DFT results

C54-TiSi2(001)/C54-TiSi2(001) interface containing F at an areal density of 6.8 × 10¹⁴ atoms/cm², bottom → top, 0° between close-packed rows, axes a < b < c; PBEsol + Landauer transport (remark: the same calculation in r2SCAN missed its lab check on sharp joins of pure metals; an idealized interface; a lower structure may exist); resistance-area product: 2.53 fΩ m²; average reflection probability R: 57.6 %; area-normalized Landauer conductance: 0.2281 ×10¹⁵ S/m²
fcc Cu(111) / D022 Al3Hf(112) junction, bottom layer named first, 15:3 surface-cell coincidence, residual strain ≤ 3%, close-packed rows at 11° to those of the preceding crystal; PBEsol + SOC + Landauer transport (remark: the same calculation in r2SCAN missed its lab check on sharp joins of pure metals; an idealized interface); resistance-area product: 1.39 fΩ m²; 1 − T̄ for electrons incident from the lower Cu (T̄ = mean transmission probability): 68.8 %; mean electron reflection probability for incidence from the upper Al3Hf: 27.6 %; area-normalized Landauer conductance: 0.3471 ×10¹⁵ S/m²
the Σ13 (31-40) twin boundary in WC-type TaN; r2SCAN + Landauer transport (remark: this method missed its lab check on pure metals' clean boundaries; a lower structure may exist; sensitive to the cell, as the crystal has few channels); resistance-area product: 905 fΩ m²; average reflection probability R: 96.9 %; area-normalized Landauer conductance: 0.001071 ×10¹⁵ S/m²
fcc Cu(111)/CsCl-type RuAl(110) interface, bottom-to-top order, commensurate at 18:8 surface unit cells, ≤1.3% strain, close-packed directions aligned; PBEsol + Landauer transport (remark: the same calculation in r2SCAN missed its lab check on sharp joins of pure metals; an idealized interface; its magnetic state is unsure); resistance-area product: 1.00 fΩ m²; 1 − T̄ for electrons incident from the lower Cu (T̄ = mean transmission probability): 50.7 %; mean electron reflection probability for incidence from the upper RuAl: 59.7 %; area-normalized Landauer conductance: 0.5497 ×10¹⁵ S/m²
the a fault with a vector of about [0.7 -0.7 0.5], which began as the antiphase boundary on (1 1 0) with displacement vector 1/2[1 -1 1] in CsCl-type RhAl; r2SCAN + Landauer transport (remark: this method missed its lab check on pure metals' clean boundaries; it slid to another displacement vector as it relaxed); resistance-area product: 3.43 fΩ m²; average reflection probability R: 58.6 %; area-normalized Landauer conductance: 0.1708 ×10¹⁵ S/m²
Σ19 (331)[1-10] symmetric tilt grain boundary in fcc Al; r2SCAN + Landauer transport (remark: this method missed its lab check); resistance-area product: 0.375 fΩ m²; average reflection probability R: 34.0 %; area-normalized Landauer conductance: 0.9086 ×10¹⁵ S/m²
(3 1 0) boundary between antiphase domains offset by 1/2[1 -1 1] in CsCl-structure IrAl; PBEsol + Landauer transport (remark: the same calculation in r2SCAN missed its lab check on pure metals' clean boundaries); resistance-area product: 3.13 fΩ m²; average reflection probability R: 51.2 %; area-normalized Landauer conductance: 0.1633 ×10¹⁵ S/m²
fcc Cu(111)/CsCl-type NiAl(110) interface, bottom layer named first, 16:8 surface-cell coincidence, residual strain ≤ 2.6%, close-packed rows at 10° to those of the preceding crystal; r2SCAN + Landauer transport (remark: this method missed its lab check on sharp joins of pure metals; an idealized interface); resistance-area product: 0.405 fΩ m²; 1 − T̄ for electrons incident from the lower Cu (T̄ = mean transmission probability): 32.6 %; mean electron reflection probability for incidence from the upper NiAl: 28.2 %; area-normalized Landauer conductance: 0.7500 ×10¹⁵ S/m²
θ-CuAl2 (-4 -3 5)/(-1 0 1) 37° asymmetric GB; LAK + Landauer transport (remark: the same calculation in r2SCAN missed its lab check on pure metals' clean boundaries; a lower structure may exist; a form of nearly equal energy has another resistance); resistance-area product: 0.666 fΩ m²; mean electron reflectivity seen from the (-4 -3 5) grain: 38.9 %; mean electron reflectivity seen from the (-1 0 1) grain: 39.2 %; area-normalized Landauer conductance: 0.5859 ×10¹⁵ S/m²
the asymmetric 48.2° grain boundary (5 -7 1)/(-1 -1 1) (Σ15) in bcc Mo; LAK + Landauer transport (remark: the same calculation in r2SCAN missed its lab check); resistance-area product: 1.01 fΩ m²; mean electron reflectivity seen from the (5 -7 1) grain: 53.3 %; mean electron reflectivity seen from the (-1 -1 1) grain: 54.2 %; area-normalized Landauer conductance: 0.5326 ×10¹⁵ S/m²
the fcc Rh(111) / CsCl-type RhAl(110) junction, listed from the bottom up, matched at 10:5 surface cells, strained by up to 2.4%, close-packed rows parallel; PBEsol + Landauer transport (remark: the same calculation in r2SCAN missed its lab check on sharp joins of pure metals; an idealized interface); resistance-area product: 2.25 fΩ m²; 1 − T̄ for electrons incident from the lower Rh (T̄ = mean transmission probability): 87.6 %; mean electron reflection probability for incidence from the upper RhAl: 34.7 %; area-normalized Landauer conductance: 0.2719 ×10¹⁵ S/m²
Σ5 (430)/(100)[001] asymmetric tilt grain boundary in bcc W; r2SCAN + Landauer transport (remark: this method missed its lab check; may not be converged); resistance-area product: 1.43 fΩ m²; mean electron reflectivity seen from the (430) grain: 53.2 %; mean electron reflectivity seen from the (100) grain: 56.7 %; area-normalized Landauer conductance: 0.3835 ×10¹⁵ S/m²